Computed values

When a BeNi2Co3Ge3(0001) slab (P6_3/mmc, no. 194) is calculated with r2SCAN meta-GGA, the surface energy is 1.15 J/m2.
When a SnIn2MgN4(100) slab (Pmn2_1, no. 31) is calculated with r2SCAN+rVV10, the surface energy is 1.84 J/m2.
When a Ga2ScAu2AgO6(010) slab (C2/m, no. 12) is calculated with r2SCAN meta-GGA, the surface energy is 0.97 J/m2.
When Zn2SiO4 (Pbca) is calculated with r2SCAN+U, scaled to measurement, the energy of Mn²⁺'s emission from r2SCAN+U is 2.03 eV.